Simulation summary

r2SCAN+U gives a randomly mixed alloy of BaCo0.75Mg0.25F4 (space group Cc) a mean Co–F NN distance of 2.05 Å and a mean Mg–F NN distance of 2.00 Å.